Simulation summary

We ran r2SCAN+rVV10 on La2GaSb3 (Pnma) (no spin) and found that its ΔH<sub>f</sub> is -0.99 eV atom⁻¹. We ran DFT (r2SCAN) on Y5C (P63/mmc) and found that its ΔH<sub>f</sub> is -0.19 eV atom⁻¹. When monoclinic V<sub>2</sub>Au<sub>3</sub>P<sub>3</sub> (No. 12) is calculated with r2SCAN+rVV10, the ΔH<sub>f</sub> is -0.43 eV atom⁻¹. We ran DFT (r2SCAN) on In2Ga3N5 (P21) and found that its ΔH<sub>f</sub> is -0.41 eV atom⁻¹. When monoclinic Ca<sub>2</sub>La<sub>3</sub>Ge<sub>5</sub> (No. 14) is calculated with DFT (r2SCAN), the ΔH<sub>f</sub> is -0.80 eV atom⁻¹. When triclinic BaBiCuF<sub>7</sub> (No. 1) is calculated with DFT (r2SCAN), the ΔH<sub>f</sub> is -2.86 eV atom⁻¹. We ran r2SCAN+rVV10 on Pb2SnGeTe4 (Imma) and found that its ΔH<sub>f</sub> is -0.30 eV atom⁻¹. When Nb3SbS6 (P-62m) is calculated with r2SCAN+rVV10, the ΔH<sub>f</sub> is -1.09 eV atom⁻¹. When monoclinic Tl<sub>5</sub>Y<sub>3</sub>S<sub>12</sub> (No. 12) is calculated with DFT (r2SCAN), the ΔH<sub>f</sub> is -1.04 eV atom⁻¹. We ran DFT (r2SCAN) on rhombohedral BaLaO<sub>2</sub> (No. 166) and found that its ΔH<sub>f</sub> is -2.96 eV atom⁻¹. When monoclinic AlBN<sub>2</sub> (No. 4) is calculated with DFT (r2SCAN), the ΔH<sub>f</sub> is -1.35 eV atom⁻¹. When triclinic V<sub>3</sub>NiSb<sub>5</sub> (No. 1) is calculated with r2SCAN+rVV10, the ΔH<sub>f</sub> is -0.22 eV atom⁻¹.